{"formula": "monoclinic Pd3CaF9", "sg": "#9", "xc": "DFT-r2SCAN", "electron band mass [m₀]": 6.30}
{"formula": "monoclinic Be2KCsCl6", "sg": "#15", "xc": "r²SCAN+rVV10", "formation enthalpy [eV per atom]": -2.0}
{"formula": "Ge2Br3Cl", "sg": "C2/m", "xc": "r²SCAN+rVV10 shifted to the HSE06 gap", "E_onset (direct absorption, α = 1/μm) [eV]": 3.34, "computed energy difference ΔE (absorption onset minus band gap) [eV]": 0.38, "E_onset (direct absorption, α = 10/μm) [eV]": 4.07, "589 nm absorption coefficient due to k-conserving transitions [per μm]": 0.00, "ideal solar cell efficiency η (thickness L = 0.5 μm, direct absorption) [%]": 2.6}
{"formula": "Ho2Pt9Ge3", "sg": "C2/c", "xc": "DFT-r2SCAN", "Ho-5d N(E_F) per eV per Ho atom": 0.24, "Pt-5d N(E_F) per eV per Pt atom": 0.27, "Ge-4s N(E_F) per eV per Ge atom": 0.059, "Ge-4p N(E_F) per eV per Ge atom": 0.26}
{"formula": "NiTe", "sg": "R-3m", "xc": "r²SCAN+rVV10", "average Bader volume per Ni atom [Å^3]": 13.4, "average Bader volume per Te atom [Å^3]": 28.5}
{"formula": "rhombohedral ThCe3Rb4S8", "sg": "#166", "xc": "r²SCAN+rVV10", "net spin moment [μB per atom]": 0.0}
{"formula": "monoclinic C10H10N4O2", "sg": "#15", "xc": "r²SCAN+rVV10 shifted to the HSE06 gap", "refractive index extrapolated to infinite wavelength": 1.78, "electronic contribution to the dielectric constant": 3.17, "optical constant n at 589 nm": 1.83, "long-wavelength birefringence": 0.349, "589 nm birefringence": 0.411, "constringence": 19}
{"formula": "monoclinic Au4Cu3", "sg": "#12", "xc": "DFT-r2SCAN", "ratio of absorption cross-section to particle volume for a small sphere suspended in water at wavelengths of 400 to 700 nm [μm²/μm³]": 29, "ratio of absorption cross-section to particle volume for a small sphere suspended in water at wavelengths of 700 to 1350 nm [μm²/μm³]": 2.0}
{"formula": "monoclinic AlKP", "sg": "#12", "xc": "DFT-r2SCAN", "electron band mass [m₀]": 0.53}
{"formula": "LaPt3Al5", "sg": "Pnma", "xc": "DFT-r2SCAN", "volume [A^3/atom]": 18}
{"formula": "Ag7Ga5", "sg": "C2/m", "xc": "DFT-r2SCAN", "R(450 nm) [%]": 75, "R(550 nm) [%]": 74, "R(633 nm) [%]": 75, "R(650 nm) [%]": 76}
{"formula": "La5Ir2Sn", "sg": "I4/mcm", "xc": "DFT-r2SCAN", "formation enthalpy [eV per atom]": -0.8}